First-principles data

| Formula | Symmetry | Case | Method | Remark | Result |
|---|---|---|---|---|---|
| w-aluminum nitride | - | Cr<sub>i</sub> defect | DFT-r2SCAN | a lower state may be missing | number of unpaired electrons in the +3 charge state 3; number of unpaired electrons in the +2 charge state 2; number of unpaired electrons in the +1 charge state 1; number of unpaired electrons in the 0 charge state 0.0; μ_Cr in the PAW sphere at defect charge state q = +3 2.44 Bohr magnetons; μ_Cr in the PAW sphere at defect charge state q = +2 1.60 Bohr magnetons |
| MgAl2O4 spinel | Fd-3m | C on O's site | DFT-r2SCAN | the spin is unsure | number of unpaired electrons in the -2 charge state 0.0 |
| HfZrO4 | Cmmm | interstitial Zn | DFT-r2SCAN | a lower state may be missing | number of unpaired electrons in the +2 charge state 0.0; number of unpaired electrons in the +1 charge state 1 |
| ferroelectric LiNbO3 | R3c | interstitial Ta | DFT-r2SCAN | the spin is unsure; a lower state may be missing | number of unpaired electrons in the +4 charge state 1; number of unpaired electrons in the +3 charge state 0.0 |
| β-silicon nitride | - | Fe<sub>Si</sub> defect | DFT-r2SCAN | - | number of unpaired electrons in the 0 charge state 4; number of unpaired electrons in the -1 charge state 5; number of unpaired electrons in the -2 charge state 4; μ_Fe in the PAW sphere at defect charge state q = 0 3.21 Bohr magnetons; μ_Fe in the PAW sphere at defect charge state q = -1 3.88 Bohr magnetons; μ_Fe in the PAW sphere at defect charge state q = -2 3.41 Bohr magnetons |
| anatase titanium dioxide | - | Mn<sub>i</sub> defect | DFT-r2SCAN | a lower state may be missing | number of unpaired electrons in the +6 charge state 3; number of unpaired electrons in the +5 charge state 2; number of unpaired electrons in the +4 charge state 3; number of unpaired electrons in the +3 charge state 4; number of unpaired electrons in the +2 charge state 3; μ_Mn in the PAW sphere at defect charge state q = +6 1.98 Bohr magnetons |
| MgO (magnesium oxide) | Fm-3m | Pd<sub>Mg</sub> defect | DFT-r2SCAN | the spin is unsure | number of unpaired electrons in the +2 charge state 0.0; number of unpaired electrons in the +1 charge state 1; number of unpaired electrons in the 0 charge state 2; number of unpaired electrons in the -1 charge state 1; number of unpaired electrons in the -2 charge state 0.0; μ_Pd in the PAW sphere at defect charge state q = +1 0.60 Bohr magnetons |
| low quartz (silica) | - | Sc<sub>Si</sub> defect | DFT-r2SCAN | - | number of unpaired electrons in the +2 charge state 1; number of unpaired electrons in the +1 charge state 0.0; number of unpaired electrons in the 0 charge state 1; number of unpaired electrons in the -1 charge state 0.0 |
| gamma-InSe | R3m | interstitial Mo | r²SCAN+rVV10 | the spin is unsure; a lower state may be missing | number of unpaired electrons in the +3 charge state 3; number of unpaired electrons in the +2 charge state 4; number of unpaired electrons in the +1 charge state 5 |
| ZB indium phosphide | - | Mo<sub>In</sub> defect | r²SCAN+rVV10 | the spin is unsure | number of unpaired electrons in the +1 charge state 2; number of unpaired electrons in the -1 charge state 0.0; μ_Mo in the PAW sphere at defect charge state q = +1 1.53 Bohr magnetons |
| cuprite (cuprous oxide) | - | Fe<sub>Cu</sub> defect | DFT-r2SCAN | - | number of unpaired electrons in the +1 charge state 4; number of unpaired electrons in the 0 charge state 3; μ_Fe in the PAW sphere at defect charge state q = +1 3.28 Bohr magnetons; μ_Fe in the PAW sphere at defect charge state q = 0 3.04 Bohr magnetons |
| hexagonal lanthanum oxide | - | Ce<sub>La</sub> defect | DFT-r2SCAN | the spin is unsure | number of unpaired electrons in the +1 charge state 0.0; number of unpaired electrons in the 0 charge state 1; number of unpaired electrons in the -1 charge state 2; μ_Ce in the PAW sphere at defect charge state q = 0 0.94 Bohr magnetons |
| gallium antimonide-I | - | Si<sub>i</sub> defect | r²SCAN+rVV10 | the spin is unsure; a lower state may be missing | number of unpaired electrons in the +2 charge state 0.0; number of unpaired electrons in the +1 charge state 1; number of unpaired electrons in the 0 charge state 0.0; number of unpaired electrons in the -1 charge state 1; μ_Si in the PAW sphere at defect charge state q = +1 0.16 Bohr magnetons; μ_Si in the PAW sphere at defect charge state q = -1 0.08 Bohr magnetons |
| monoclinic arsenic triselenide | - | Mo<sub>i</sub> defect | r²SCAN+rVV10 | the spin is unsure; a lower state may be missing | number of unpaired electrons in the +3 charge state 3; number of unpaired electrons in the +2 charge state 2; number of unpaired electrons in the +1 charge state 1; number of unpaired electrons in the -1 charge state 1; number of unpaired electrons in the -2 charge state 2; μ_Mo in the PAW sphere at defect charge state q = +3 2.36 Bohr magnetons |
| Si<sub>2</sub>CN<sub>4</sub> (silicon carbodiimide nitride) | Aea2 | Mg<sub>Si</sub> defect | DFT-r2SCAN | - | number of unpaired electrons in the -1 charge state 1; number of unpaired electrons in the -2 charge state 0.0 |
| diamond-cubic germanium | - | In<sub>Ge</sub> defect | DFT-r2SCAN | - | number of unpaired electrons in the 0 charge state 1; number of unpaired electrons in the -1 charge state 0.0; μ_In in the PAW sphere at defect charge state q = 0 0.04 Bohr magnetons |
| zinc blende silicon carbide | - | Sr<sub>Si</sub> defect | DFT-r2SCAN | the spin is unsure | number of unpaired electrons in the +1 charge state 3; number of unpaired electrons in the 0 charge state 2; number of unpaired electrons in the -1 charge state 1; μ_Sr in the PAW sphere at defect charge state q = +1 0.41 Bohr magnetons; μ_Sr in the PAW sphere at defect charge state q = 0 0.27 Bohr magnetons; μ_Sr in the PAW sphere at defect charge state q = -1 0.14 Bohr magnetons |
| YAl<sub>3</sub>N<sub>4</sub> | Cm | C<sub>N</sub> defect, ordered alloy, Wyckoff position 2a, neighbors: 2 Al + 2 Y, mean distance 1.99 Å | DFT-r2SCAN | - | number of unpaired electrons in the +3 charge state 0.0; number of unpaired electrons in the +2 charge state 1; number of unpaired electrons in the +1 charge state 0.0; number of unpaired electrons in the 0 charge state 1; number of unpaired electrons in the -1 charge state 0.0 |
| greenockite (cadmium sulfide) | - | Si<sub>i</sub> defect | r²SCAN+rVV10 | the spin is unsure; a lower state may be missing; the guest may have taken a host atom's site | number of unpaired electrons in the +4 charge state 0.0 |
| 2H-WS2 | P63/mmc | La on W's site | r²SCAN+rVV10 | the spin is unsure | number of unpaired electrons in the -2 charge state 1; number of unpaired electrons in the -3 charge state 0.0; μ_La in the PAW sphere at defect charge state q = -2 0.07 Bohr magnetons |
| ScAl<sub>7</sub>N<sub>8</sub> | Cm | Be<sub>Sc</sub> defect, atomically ordered alloy | DFT-r2SCAN | - | number of unpaired electrons in the 0 charge state 1; number of unpaired electrons in the -1 charge state 0.0 |
| α-Al2O3 | R-3c | Pb on Al's site | DFT-r2SCAN | - | number of unpaired electrons in the +1 charge state 0.0; number of unpaired electrons in the 0 charge state 1; number of unpaired electrons in the -1 charge state 0.0; μ_Pb in the PAW sphere at defect charge state q = 0 0.29 Bohr magnetons |
| tetragonal lead titanate | - | Mo<sub>Pb</sub> defect | DFT-r2SCAN | the spin is unsure | number of unpaired electrons in the +4 charge state 0.0; number of unpaired electrons in the +3 charge state 1; number of unpaired electrons in the +2 charge state 2; μ_Mo in the PAW sphere at defect charge state q = +3 0.86 Bohr magnetons; μ_Mo in the PAW sphere at defect charge state q = +2 1.70 Bohr magnetons |
| cubic ceria | - | Si<sub>Ce</sub> defect | DFT-r2SCAN | - | number of unpaired electrons in the +4 charge state 0.0; number of unpaired electrons in the +3 charge state 1; number of unpaired electrons in the 0 charge state 0.0; μ_Si in the PAW sphere at defect charge state q = +3 -0.01 Bohr magnetons |
| 2H-tungsten diselenide | - | Ge<sub>W</sub> defect | r²SCAN+rVV10 | the spin is unsure | number of unpaired electrons in the -1 charge state 1; number of unpaired electrons in the -2 charge state 0.0; μ_Ge in the PAW sphere at defect charge state q = -1 0.01 Bohr magnetons |
| rhombohedral barium titanate | - | Sr<sub>Ti</sub> defect | DFT-r2SCAN | - | number of unpaired electrons in the -1 charge state 1; number of unpaired electrons in the -2 charge state 0.0 |
| C (carbon) | Fd-3m | Ir<sub>C</sub> defect | DFT-r2SCAN | the spin is unsure | number of unpaired electrons in the +1 charge state 0.0; number of unpaired electrons in the 0 charge state 1; number of unpaired electrons in the -1 charge state 0.0; μ_Ir in the PAW sphere at defect charge state q = 0 0.39 Bohr magnetons |
| wurtzite gallium nitride | P6<sub>3</sub>mc | Pt<sub>i</sub> defect | DFT-r2SCAN | the spin is unsure; a lower state may be missing | number of unpaired electrons in the +4 charge state 0.0; number of unpaired electrons in the +2 charge state 0.0; number of unpaired electrons in the +1 charge state 1; number of unpaired electrons in the 0 charge state 0.0; μ_Pt in the PAW sphere at defect charge state q = +1 0.29 Bohr magnetons |
| CuAu-ordered GaAlAs2 | P-4m2 | interstitial Zn, an ordered alloy | DFT-r2SCAN | the spin is unsure; a lower state may be missing | number of unpaired electrons in the +2 charge state 0.0; number of unpaired electrons in the +1 charge state 1; number of unpaired electrons in the 0 charge state 0.0; μ_Zn in the PAW sphere at defect charge state q = +1 0.16 Bohr magnetons |
| GaAl<sub>7</sub>N<sub>8</sub> | Cm | Y<sub>Ga</sub> defect, atomically ordered alloy | DFT-r2SCAN | - | number of unpaired electrons in the +1 charge state 1; number of unpaired electrons in the 0 charge state 0.0 |
| zinc-blende GaAs | F-43m | Pt on Ga's site | DFT-r2SCAN | the spin is unsure | number of unpaired electrons in the +1 charge state 0.0; number of unpaired electrons in the 0 charge state 1; number of unpaired electrons in the -2 charge state 1; μ_Pt in the PAW sphere at defect charge state q = 0 0.32 Bohr magnetons; μ_Pt in the PAW sphere at defect charge state q = -2 0.33 Bohr magnetons |
| zinc blende GeSi | - | Ce<sub>Si</sub> defect | DFT-r2SCAN | the spin is unsure | number of unpaired electrons in the +1 charge state 1; number of unpaired electrons in the -1 charge state 1; μ_Ce in the PAW sphere at defect charge state q = +1 0.93 Bohr magnetons; μ_Ce in the PAW sphere at defect charge state q = -1 0.95 Bohr magnetons |